BaAuAlGe2 (space group I4mm) by DFT (PBEsol) => formation enthalpy -0.53 eV per atom
Pd2Ag3 (space group R-3m) by DFT (PBEsol) => formation enthalpy -0.05 eV per atom
TaReS3Te (space group P3m1) by optB86b-vdW => formation enthalpy -0.55 eV per atom
Ba2Ag5BiSe6 (space group C2/m) by r2SCAN meta-GGA => formation enthalpy -0.85 eV per atom